Relaxed structures from a DFT study of the reaction CH3* → CH2* + H* on Si-terminated Mo3Si(110) precovered with 7.4 CH3 per nm²

They can include metastable forms and reference structures, such as a clean host or a free molecule. Learned potentials proposed many of the starting structures, and made any amorphous part.

A slab (C10H30Mo48Si24), relaxed in rev-vdW-DF2 with the first 32 atoms held:
112
Lattice="11.9807 0 0 -3.9936 11.2955 0 0 0 22.5" pbc="T T F"
Si 5.99 0 6
Si 9.984 1.412 6
Si 1.997 2.824 6
Si 5.99 4.236 6
Si -1.997 5.648 6
Si 1.997 7.06 6
Si 5.99 8.472 6
Si -1.997 9.884 6
Mo 0.499 0.706 6.865
Mo 3.494 0.706 6.865
Mo -0.499 3.53 6.865
Mo 8.486 3.53 6.865
Mo 4.493 6.354 6.865
Mo 7.488 6.354 6.865
Mo 0.499 9.178 6.865
Mo 3.494 9.178 6.865
Mo 7.987 0.706 7.729
Mo 5.99 2.118 7.729
Mo 3.994 3.53 7.729
Mo 1.997 4.942 7.729
Mo 0 6.354 7.729
Mo -1.997 7.766 7.729
Mo 7.987 9.178 7.729
Mo 5.99 10.589 7.729
Mo 1.498 2.118 8.594
Mo 10.483 2.118 8.594
Mo 6.489 4.942 8.594
Mo 9.485 4.942 8.594
Mo 2.496 7.766 8.594
Mo 5.491 7.766 8.594
Mo -1.498 10.589 8.594
Mo 1.498 10.589 8.594
Si 11.967 0.005 9.426
Si 3.991 1.409 9.423
Si 7.977 2.821 9.434
Si 0.01 4.239 9.434
Si 3.996 5.651 9.423
Si 8.001 7.055 9.426
Si 0.015 8.455 9.43
Si 3.979 9.9 9.43
Mo 9.422 0.684 10.343
Mo 5.458 3.454 10.33
Mo 2.529 3.606 10.329
Mo -1.435 6.376 10.343
Mo -2.529 9.109 10.307
Mo 6.522 9.246 10.307
Mo 6.516 0.804 10.396
Mo 1.47 6.256 10.396
Mo 1.979 0.673 11.083
Mo 0.002 2.129 11.125
Mo 7.985 4.931 11.124
Mo 6.008 6.387 11.083
Mo 4.007 7.778 11.121
Mo 1.997 9.178 11.104
Mo -0.013 10.578 11.121
Mo 9.984 3.53 11.179
Mo 4.405 1.968 12.006
Mo 3.582 5.091 12.006
Mo 8.427 7.72 11.969
Mo -0.471 7.833 11.981
Mo 4.464 10.522 11.981
Mo 7.546 10.636 11.968
Mo 7.615 2.314 12.227
Mo 0.372 4.745 12.227
Si 2.016 2.804 12.704
Si 5.972 4.256 12.705
Si 10 1.37 12.845
Si 9.967 5.69 12.845
Si 2.03 7.093 12.793
Si 6.018 8.507 12.819
Si -2.024 9.848 12.819
Si 1.964 11.261 12.793
H 3.944 1.853 14.184
H 4.048 5.211 14.186
C 2.895 2.258 14.322
C 5.096 4.804 14.323
C 7.536 2.331 14.455
C 0.45 4.729 14.454
H -0.316 1.147 14.72
C 10.585 1.355 14.676
H 8.156 3.204 14.721
H -0.172 3.857 14.72
C 9.382 5.705 14.675
H 8.302 5.917 14.719
C 2.023 7.428 14.678
C 5.833 8.312 14.722
C -1.844 10.047 14.721
C 1.968 10.928 14.678
H 2.343 1.423 14.773
H 5.651 5.637 14.772
H 7.975 1.45 14.938
H 6.543 2.486 14.899
H 1.443 4.572 14.899
H 0.012 5.61 14.937
H 2.715 8.26 14.865
H 1.279 10.093 14.864
H 2.992 3.078 15.047
H 4.998 3.985 15.049
H 1.024 7.717 15.041
H 4.926 7.754 14.993
H -0.929 10.591 14.995
H 2.967 10.643 15.044
H 6.711 7.8 15.147
H -2.715 10.578 15.14
H 10.055 0.577 15.245
H 10.398 2.324 15.164
H 9.565 4.736 15.163
H -2.067 6.482 15.245
H -1.811 9.049 15.185
H 5.779 9.312 15.18
H 5.63 0.51 15.251
H 2.35 6.549 15.252
